Computed values

* K2NaGaP2 in Ibam: the study of doping limits (r²SCAN, against HSE06's band edges) n-type Fermi-level limit below E$_{C}$ 0.27 eV, p-type Fermi level limit above E$_{v}$ 0.09 eV
* Na$_{2}$AsS$_{3}$ in C2/m, monoclinic: the study of doping limits (r²SCAN, against HSE06's band edges) n-type Fermi-level limit below E$_{C}$ 0.67 eV, p-type Fermi level limit above E$_{v}$ 1.41 eV
* stannite-type CuZn$_{2}$GaS$_{4}$: the study of doping limits (r²SCAN, against HSE06's band edges) n-type Fermi-level limit below E$_{C}$ 0.84 eV, p-type Fermi level limit above E$_{v}$ 0.37 eV
* Ba$_{3}$MgTa$_{2}$O$_{9}$ in P-3m1, trigonal: the study of doping limits (r²SCAN, against HSE06's band edges) n-type Fermi-level limit below E$_{C}$ -0.03 eV, p-type Fermi level limit above E$_{v}$ 1.17 eV
* CuInSeS in I2$_{1}$2$_{1}$2$_{1}$, orthorhombic: the study of doping limits (r²SCAN, against HSE06's band edges) n-type Fermi-level limit below E$_{C}$ -0.23 eV, p-type Fermi level limit above E$_{v}$ -0.15 eV
* Zn3P2S8 in P-4n2: the study of doping limits (r²SCAN, against HSE06's band edges) n-type Fermi-level limit below E$_{C}$ 1.67 eV, p-type Fermi level limit above E$_{v}$ 0.64 eV, max(n-type doping limit below CBM, p-type doping limit above VBM) 1.67 eV
* Cd$_{2}$Si$_{2}$AsP$_{3}$ in C2, monoclinic: the study of doping limits (r²SCAN, against HSE06's band edges) n-type Fermi-level limit below E$_{C}$ 0.01 eV, p-type Fermi level limit above E$_{v}$ -0.04 eV, max(n-type doping limit below CBM, p-type doping limit above VBM) 0.01 eV
* BiScS$_{3}$ in R3c, rhombohedral: the study of doping limits (r²SCAN, against HSE06's band edges) n-type Fermi-level limit below E$_{C}$ 0.85 eV, p-type Fermi level limit above E$_{v}$ 0.28 eV
* chalcopyrite MgGeAs$_{2}$: the study of doping limits (r²SCAN+rVV10, against HSE06's band edges) n-type Fermi-level limit below E$_{C}$ 0.17 eV, p-type Fermi level limit above E$_{v}$ 0.14 eV, lesser of the p-type doping limit above E$_{V}$ and the n-type doping limit below E$_{C}$ 0.14 eV
* baddeleyite (ZrO$_{2}$): the study of doping limits (r²SCAN, against HSE06's band edges) n-type Fermi-level limit below E$_{C}$ -0.43 eV, p-type Fermi level limit above E$_{v}$ 1.10 eV
* Y$_{7}$Cu$_{3}$Te$_{12}$ in P1, triclinic: the study of doping limits (r²SCAN, against HSE06's band edges) n-type Fermi-level limit below E$_{C}$ 0.71 eV, p-type Fermi level limit above E$_{v}$ 0.07 eV
* CuZn$_{2}$AlSe$_{4}$ in I-42m, tetragonal: the study of doping limits (r²SCAN+rVV10, against HSE06's band edges) n-type Fermi-level limit below E$_{C}$ 0.98 eV, p-type Fermi level limit above E$_{v}$ 0.27 eV, lesser of the p-type doping limit above E$_{V}$ and the n-type doping limit below E$_{C}$ 0.27 eV
* MgHgSe$_{2}$ in Pmn2$_{1}$, orthorhombic: the study of doping limits (r²SCAN, against HSE06's band edges) n-type Fermi-level limit below E$_{C}$ -0.426 eV, p-type Fermi level limit above E$_{v}$ 0.10 eV
* Cu$_{2}$GaAlSe$_{2}$S$_{2}$ in C2, monoclinic: the study of doping limits (r²SCAN, against HSE06's band edges) n-type Fermi-level limit below E$_{C}$ 0.87 eV, p-type Fermi level limit above E$_{v}$ -0.19 eV
* LiAgGa$_{2}$S$_{4}$ in Pc, monoclinic: the study of doping limits (r²SCAN, against HSE06's band edges) n-type Fermi-level limit below E$_{C}$ 1.11 eV, p-type Fermi level limit above E$_{v}$ 0.36 eV, lesser of the p-type doping limit above E$_{V}$ and the n-type doping limit below E$_{C}$ 0.36 eV
* delafossite CuAlO$_{2}$ in R-3m, rhombohedral: the study of doping limits (r²SCAN, against HSE06's band edges) n-type Fermi-level limit below E$_{C}$ 1.29 eV, p-type Fermi level limit above E$_{v}$ -1.52 eV, lesser of the p-type doping limit above E$_{V}$ and the n-type doping limit below E$_{C}$ -1.52 eV
* Ba$_{2}$(O$_{2}$)F$_{2}$ in C2/m, monoclinic: the study of doping limits (r²SCAN, against HSE06's band edges) n-type Fermi-level limit below E$_{C}$ 3.08 eV, p-type Fermi level limit above E$_{v}$ 0.75 eV
* ZnPt3O6 in Cmmm: the study of doping limits (r²SCAN, against HSE06's band edges) n-type Fermi-level limit below E$_{C}$ 0.538 eV, p-type Fermi level limit above E$_{v}$ -0.96 eV
* YAgW$_{2}$O$_{8}$ in C2/m, monoclinic: the study of doping limits (r²SCAN, against HSE06's band edges) n-type Fermi-level limit below E$_{C}$ 2.08 eV, p-type Fermi level limit above E$_{v}$ 1.42 eV
* Sc4In2O9 in P-3c1: the study of doping limits (r²SCAN, against HSE06's band edges) n-type Fermi-level limit below E$_{C}$ 1.03 eV
* GaSiO$_{3}$ in P-31m, trigonal: the study of doping limits (r²SCAN, against HSE06's band edges) n-type Fermi-level limit below E$_{C}$ 2.44 eV, p-type Fermi level limit above E$_{v}$ 1.16 eV
* β-GeSe$_{2}$: the study of doping limits (r²SCAN+rVV10, against HSE06's band edges) n-type Fermi-level limit below E$_{C}$ -0.10 eV, p-type Fermi level limit above E$_{v}$ 0.01 eV, max(n-type doping limit below CBM, p-type doping limit above VBM) 0.01 eV
* chalcopyrite BeSnAs$_{2}$ in I-42d, tetragonal: the study of doping limits (r²SCAN+rVV10, against HSE06's band edges) n-type Fermi-level limit below E$_{C}$ 0.12 eV, p-type Fermi level limit above E$_{v}$ -0.40 eV
* CaV$_{2}$O$_{6}$ in C2/m, monoclinic: the study of doping limits (r²SCAN, against HSE06's band edges) n-type Fermi-level limit below E$_{C}$ 0.44 eV, p-type Fermi level limit above E$_{v}$ 1.96 eV, lesser of the p-type doping limit above E$_{V}$ and the n-type doping limit below E$_{C}$ 0.44 eV